bare Mo(110), intact adsorbed TiI4, coverage 0.89 per nm²
functional: r²SCAN on r²SCAN+rVV10 geometries
remark: partly dissociated, with a bond stretched by over 18%; at best metastable, as a reacted form is lower
work function with the adsorbate present: 3.88 eV

a single Au adatom on bare RuAl(110)
functional: rev-vdW-DF2
d$_{min}$(adatom–Al) at the saddle point of the lowest-energy hopping path: 2.48 angstrom
height above the topmost atom of the clean surface at the saddle point of the lowest-barrier hop: 2.10 angstrom
Bader charge at the transition state for the most favourable hop: -0.59 e
abs(m$_s$) of the adatom from Hirshfeld partitioning, saddle point of the lowest-barrier hop: 0.00 μB